At the rMGGAC level, trigonal SrIrO6I (P312, #149) (remark: doubtful: the result may owe much to the strain of another method's geometry) shows a computed electronic band gap of 2.05 eV.